Computed values

C2F3N in P2_1/c, at 1.5 GPa by rVV10 (remark: doubtful: the cell isn't fully relaxed) → hole mass (harmonic mean over directions) 4.858 m_e
C10H8N2S2 in P2_1/c, at 1 GPa by rVV10 → hole mass (harmonic mean over directions) 1.153 m_e
Cd3Zn5S6Te2 in P3m1 by vdW-DF2 → hole mass (harmonic mean over directions) 0.282 m_e
AlGaS2Se in Cmc2_1, -1.6% biaxial strain in the (010) plane by mTASK → hole mass (harmonic mean over directions) 1.562 m_e
C9Fe3O9Te2 in P-1, at 0.5 GPa by DFT-LDA (remark: doubtful) → hole mass (harmonic mean over directions) 3.926 m_e
CdSnO3 in R-3c by r2SCAN meta-GGA → hole mass (harmonic mean over directions) 2.125 m_e, median energy of the optical transitions 8.627 eV
C10HgMn2O10 in P-1 by rVV10 → hole mass (harmonic mean over directions) 4.152 m_e
BiSbTe3, 2D sheet, +1% uniaxial strain along a shortest lattice vector by DFT (PBEsol) → hole mass (harmonic mean over directions) 0.461 m_e, energy relative to the unstrained cell 0.487 meV/atom, uniaxial stress, positive in tension 0.556 N/m
Xe in Fm-3m by rVV10 (remark: doubtful) → hole mass (harmonic mean over directions) 1.137 m_e
ScPS4 in P-1, -2.25% biaxial strain in the (001) plane, other dimensions held by DFT-LDA → hole mass (harmonic mean over directions) 1.116 m_e
AuAsSe4 in C2/c by OFR2 (remark: doubtful) → hole mass (harmonic mean over directions) 1.035 m_e
K2PdS2 in Cmc21 by vdW-DF-C09 (remark: doubtful) → hole mass (harmonic mean over directions) 2.348 m_e
SnAsS3 in C2/m by LDA (VWN) → hole mass (harmonic mean over directions) 0.652 m_e
Cs4CdZnSn2 in C2/m by DFT-LDA (remark: doubtful: the gap is so narrow that the bands may be inverted) → hole mass (harmonic mean over directions) 0.397 m_e
C3Se8 in P-1 by rVV10 → hole mass (harmonic mean over directions) 0.993 m_e, shear modulus (Hill average) 6.68 GPa, Young's modulus (Hill average) 17.85 GPa, Poisson's ratio (Hill average) 0.336
silver bifluoride in P6_3/mmc by HISS (remark: doubtful) → hole mass (harmonic mean over directions) 5.183 m_e
InGa4P2As3 in Imm2 by v2-sregTM → hole mass (harmonic mean over directions) 0.338 m_e
C10H8N6 in P2_1/c, +3.38% shear strain between [100] and [010] by rVV10 (remark: doubtful) → hole mass (harmonic mean over directions) 3.123 m_e
C10H4F3NO2S in P2_1/c, at 2 GPa by HSE06+D3(BJ) (remark: doubtful) → hole mass (harmonic mean over directions) 3.930 m_e
MgCd2Zn3Te6 in P3m1 by DFT (PBEsol) → hole mass (harmonic mean over directions) 0.234 m_e
PbTl2Se2O8 in R-3m by r²SCAN+rVV10 (remark: doubtful) → hole mass (harmonic mean over directions) 2.494 m_e
AuInSnTe4 in I-4, on the lattice of AgInSnTe4 by r2SCAN meta-GGA → hole mass (harmonic mean over directions) 0.144 m_e
BaZrPbO5 in C2/c, -0.5% biaxial strain in the (100) plane by DFT (PBEsol) → hole mass (harmonic mean over directions) 0.678 m_e, energy relative to the unstrained cell 0.663 meV/atom, mean in-plane stress, positive in tension -0.983 GPa
GaBNP in Cmm2 by rVV10 (remark: doubtful) → hole mass (harmonic mean over directions) 0.811 m_e